With PBE0-D3(BJ)/SMD//B3LYP-D4, we obtain for the wet chemical oxidation of the Ge-Si bond in SiGe (cluster model Ge(SiH3)3-SiH3) by ClO⁻ in water (3 further explicit waters, etchant at 1 mol/L, multistep oxidation) (remark: this method missed its lab check; the change with temperature is unreliable; only the oxidant's O transfer was searched, and its Cl transfer may be much faster; ωB97M-V's barriers for Ge and SiGe are far above those from measured etch rates) a log10 of the per-bond transition state theory rate in s⁻¹ at 80 °C in 1 M etchant of 3.7. Calculations on the band of the antisymmetric Al-F stretch of F bonded to two Al (one mode per cell) at the reacting site after the step MoF6 → MoF5* + F* on clean Al(111) (1.1 nm² cell) with DFT-PBEsol (remark: such values missed their lab check in r2SCAN+rVV10; the product may have lower forms) yield an ω_harm of 363 cm⁻¹. With DFT-PBEsol, we obtain for diffusive transport of phosphorus along the Σ3[1-10](112) symmetric tilt GB in iridium (fcc) (remark: the same calculation in r2SCAN missed its lab check) a P–V pair migration energy along [1-10] (Ir sites) of 1.14 eV, a P–V pair migration energy along [11-1] (Ir sites) of 1.53 eV, an Em^[1-10] (P interstitial/interstitialcy) of 1.22 eV and an Em^[11-1] (P interstitial/interstitialcy) of 3.60 eV. Calculations on diffusive transport of carbon along the Σ3[1-10](111) symmetric tilt GB in copper (fcc) with DFT-PBEsol (remark: the same calculation in r2SCAN missed its lab check) yield a substitutional carbon energy relative to the most stable carbon state there of 1.14 eV and an energy of the C interstitial relative to the lowest-energy C configuration there of 0.00 eV. With r2SCAN on HSE06 geometries, we obtain for the vacancy-Al pair (VN–AlB) in h-BN (P63/mmc, hexagonal) (at the measured lattice, charge 0, spin 1/2, about C2 symmetry, nucleus: N with 2 B at 1.41 to 1.43 Å and 1 Al at 1.79 Å, 2.9 Å from the atom with the most spin, mean of 2 alike) a ¹⁴N quadrupole coupling constant e²qQ/h of -1.41 MHz and an atomic spin population (Voronoi partitioning) of 0.009 electrons. Calculations on the gas-phase ligand-exchange reaction TaH(CH3O)4 + AlH3 → TaH2(CH3O)3 + AlH2(CH3O) with ωB97X-D3(BJ) yield a ΔS_rxn at 298 K and 1 bar of 33.9 J/(mol K) and a ZPE correction to ΔH_rxn of 5.6 kJ mol⁻¹. Calculations on Al on C's site next to interstitial C in C (Fd-3m) (in its lowest form at each charge) with DFT (r2SCAN) yield a relaxation volume ΔV_rel of the -2 charge state, Fermi energy at the valence band edge of 21.0 Å3, a ΔV_rel (q = -2, EF = EC) of 19.3 Å3, a lowest (most negative or least positive) strain derivative of the formation energy among defect orientations, (001) biaxial tension, charge state -2, Fermi level at the valence band maximum of -1276 meV/%, an upper bound over defect orientations of the formation energy change per unit tensile biaxial strain in the (001) plane, charge -2, Fermi level at VBM of -609 meV/%, a rate of change of the formation energy with uniaxial-stress tensile strain along [110], q = -2, Fermi energy at the valence band edge, lowest value over orientations of -703 meV/% and a formation energy change per unit tensile strain under [110] uniaxial stress, highest value over orientations, q = -2, EF at the valence band maximum of -247 meV/%. Calculations on an O atom (bonded to 3 Ga; 2.70 Å from the defect) at interstitial H (charge -1; as H on metal; nearest metals Zn at 1.7 Å, Ga at 1.7 Å, Zn at 2.5 Å, Ga at 2.9 Å and Ga at 3.1 Å) in amorphous Ga-Zn mixed oxide with a molar Ga-to-Zn ratio of 5:1 with DFT (r2SCAN) (remark: such values missed their lab check; a learned potential made the glass; usually not the lowest form at this charge) yield a ¹⁷O quadrupolar coupling constant C_Q of 4.05 MHz and a quadrupolar asymmetry parameter ηQ of 0.72.